Computed values

At the DD-PBE0 on r2SCAN geometries level, an added Sr atom in a-SiO2 (charge q = +2, average of all cells) (remark: not checked against measurements; a learned potential made the glass) shows a migration barrier over 10 Å from the lowest-energy site of 1.09 eV.